Calculated properties

Within GW (G0W0@PBE), tetragonal HfZrO4 [I4_1/a, tetragonal] is found to have a calculated electronic band gap of 5.91 eV.

rock salt PbS (001) (17.5-Å-thick slab) was studied in DFT-PBE, where its calculated electronic band gap equals 0.93 eV. As measured, bulk PbS (Fm-3m) has a band gap of 0.4 eV (bulk).

Neutral S_Mo (site 2 of 2) in hexagonal SnMo3S8 [P-6m2, hexagonal] (36-atom cell, μi = μi(pure element)) was studied in optB88-vdW (remark: doubtful: it includes the strain energy of another functional's geometry), where its formation enthalpy equals 5.36 eV.

monoclinic Ta3Ge4Si2 (001) [C2, monoclinic] (13.4-Å-thick slab) was studied in DFT-PBEsol, where its vacuum work function equals 4.37 eV.

The (010) surface of ZrTiSi4 [Amm2] (5.4 Å film) was studied in DFT-PBEsol, where its average nearest-neighbor distance ⟨dNN⟩ equals 2.507 Å, its distance between the top and bottom atomic planes of the slab equals 3.878 Å and its closest atom–atom distance equals 2.384 Å.

Within DFT-PBEsol, orthorhombic MgZn4S4O [Imm2, orthorhombic] is found to have a hole eff. mass (directional harmonic avg.) of 0.562 m_0, a G_VRH of 32.77 GPa, a VRH-averaged elastic modulus E of 86.81 GPa, an ω_max(Γ) of the simulation cell of 454.8 1/cm, an energy relative to the composition-weighted average of MgZn4O5 and MgZn4S5 in their Imm2 forms of -7.551 meV atom⁻¹ and a Poisson's ratio (Voigt–Reuss–Hill average) of 0.325.

Within DFT-PBE, La2PbSnO6 [R-3] is found to have a cell parameter a of 6.220 Å and a c of 14.84 Å.

monoclinic Lu2TaNbO8 [P2, monoclinic] was studied in MACE-MPA-0 (machine-learned potential), where its Debye temperature derived from elastic moduli equals 361.1 K.

A neutral C vacancy in Zr2CS MAX phase [P63/mmc] (32-atom cell, from the pure elements) was studied in r2SCAN+rVV10 (remark: doubtful: it includes the strain energy of another functional's geometry), where its formation enthalpy equals 3.44 eV.

Ga_Sn (site 3 of 3) in rhombohedral SnSi3 [R3, rhombohedral] (1 in every 6 substituted) was studied in PET-MAD-S 1.6 (machine-learned potential), where its substitution energy E_sub equals -0.13 eV.

Within HSE06@PBE, the (100) surface of HfO2 [P42/nmc] (5.4 Å film) is found to have an IP of 5.98 eV.

monoclinic SnGe2STe2 [Cm, monoclinic] was studied in HSE06@PBE, where its calculated direct band gap equals 0.920 eV.